Calculations on ZrIrSi (#62) with WC (remark: doubtful: it includes the strain energy of another functional's geometry) yield an energy relative to the P-62m structure of -37.98 meV/atom.

Calculations on AgZn₅ (#216) with HSE06 hybrid DFT (remark: doubtful) yield an energy relative to the P-62m structure of 61.22 meV/atom.